Task: estimate the PBEsol on rescaled RPBE geometries result for F bound to a monovacancy in cubic nickel (No. 225) (FM, with equilibrium vacancies, at 1 bar F2, compound formation neglected) (remark: not checked against measurements).
Answer: base-10 logarithm of the solid solubility of fluorine at 100 °C in atoms per matrix atom -11.6, base-10 logarithm of the solid solubility of fluorine at 400 °C in atoms per matrix atom -7.5 and base-10 logarithm of the solid solubility of fluorine at 800 °C in atoms per matrix atom -5.5

Q: What does ωB97X-D3(BJ) give for gaseous Mo(iPrCp)2H2 (name: dihydridobis(isopropylcyclopentadienyl)molybdenum)?
A: The minimum Mo–C distance between central atom and ligand is 2.223 Å, the maximum Mo–C distance (central atom to ligand) is 2.332 Å, the minimum Mo–H distance between central atom and ligand is 1.664 Å, the maximum Mo–H distance (central atom to ligand) is 1.674 Å, the H–Mo–H angle is 76 ° and the H-Mo-iPrCp angle is 101 degrees.

Q: What does transition-state theory on HSE06-D3(BJ)//r2SCAN+rVV10 give for the reaction [C11H19O2]* + Hf(NMe2)4 → NMe2* + [C11H19O2]Hf(NMe2)3 (Hf(NMe2)4 = tetrakis(dimethylamido)hafnium) at a full inhibitor layer of 2,2,6,6-tetramethyl-3,5-heptanedione (enol) (bound by Hthd + OH* → C11H19O2* + H2O; 1.4 per nm²) on amorphous SiO2 with 4.1 OH per nm² (1.45 nm² cell, gas at 10 Pa) (remark: not checked against measurements; a higher saddle may lie on the way; one patch of a glass that a learned potential made; the reference layer relaxed to a lower form; the slab has a lower form; with estimated vibrations)?
A: The log10(k/s⁻¹) from the adsorbed state at 250 °C is -23.9.

Q: What does LAK on r2SCAN geometries give for an O atom (bonded to 2 In, 1 Ga and 1 Zn; 3.97 Å from the defect) at interstitial H (charge -1; as H on metal; nearest metals Ga at 1.7 Å, Ga at 1.8 Å, In at 2.7 Å, Zn at 3.0 Å and Ga at 3.3 Å) in amorphous In-Ga-Zn-O (In:Ga:Zn = 2:1:2) (remark: such values missed their lab check; a learned potential made the glass; usually not the lowest form at this charge)?
A: The oxygen-17 quadrupolar coupling C_Q is -2.03 MHz.

Q: What does r2SCAN give for interstitial H in amorphous InGaZnO4 (charge +1, as a hydroxyl whose O is bonded to Zn at 2.06 Å, In at 2.16 Å, In at 2.29 Å, with the next O 2.0 Å from H) (remark: a learned potential made the glass; this method's wavenumbers just missed their lab check)?
A: The ν_O-H (harmonic) is 3597 1/cm, the O–H bond distance is 0.974 Å and the Bader atomic charge of H is 0.59 e.

Q: What does r2SCAN+rVV10//rev-vdW-DF2 give for C2H4(ads) → CH2CH(ads) + H(ads) on Si-terminated NbSi2(10-12) (remark: not checked against measurements)?
A: The reaction energy relative to isolated adsorbed species, without coadsorbate interactions is -0.25 eV.

Q: What does transition-state theory on rev-vdW-DF2//r2SCAN+rVV10 give for the reaction Ru(tmm)(CO)3 → Ru(tmm)(CO)2* + CO* (Ru(tmm)(CO)3 = tricarbonyl(trimethylenemethane)ruthenium) at a full inhibitor layer of hexanethiol (bound by HexSH → C6H13S* + ½ H2; 5.6 per nm²), less one molecule per cell, on TiN (100), bare (10 Pa gas pressure, 1.78 nm² cell) (remark: not checked against measurements; a higher saddle may lie on the way; from a constrained structure, not a true saddle; its electronic state is in doubt; with estimated vibrations)?
A: The log10(k/s⁻¹) from the adsorbed state at 250 °C is -13.3.

Task: estimate the rev-vdW-DF2 result for dissociation of adsorbed cyclo[C(C(CH)(CH3))CHCHC(CH3)CHCH] into cyclo[C(C(CH)(CH3))CHCHC(CH2)CHCH]* and H* on Ru(10-11) (remark: this method missed its lab check).
Answer: activation energy from the adsorbed reactant 0.15 eV

Task: estimate the HSE06 result for substitutional tungsten (W_In) with additional hydrogen near the a-HfO2/a-In3GaZn2O8 heterointerface (6.6 angstroms inside the In3GaZn2O8 (amorphous) from interface 1) (remark: one site in one model; this method missed its lab check).
Answer: isotropic hyperfine coupling constant A_iso of the 183W nucleus with the most spin density, charge state +3 -166.0 MHz

Q: What does r2SCAN+rVV10 give for Sb 6-mer on Si(111) with a complete CH3 termination of one CH3 on every top Si atom (adsorbed without reacting with the surface) (remark: this method missed its lab check)?
A: The energy of the heaped or upright form less the flat-lying form is -1.95 eV.

Q: What does ωB97M-V//ωB97X-D3(BJ) give for the dissociation of Ru(O)H2⁻ into Ru(O)H⁻ and H in the gas phase (remark: not checked against measurements; a ground state's spin is unsure)?
A: The 0 K dissociation energy is 3.13 eV.

Task: estimate the HSE06 on r2SCAN geometries result for a Ga atom (bonded to 5 O; 3.23 Å from the defect) at interstitial H (charge -1; as H on metal; nearest metals In at 1.8 Å, In at 2.0 Å, Ga at 3.2 Å, In at 3.3 Å and Zn at 3.5 Å) in amorphous In-Ga-Zn-O (In:Ga:Zn = 10:1:1) (remark: such values missed their lab check; a learned potential made the glass; usually not the lowest form at this charge).
Answer: ⁷¹Ga C_Q -21.6 MHz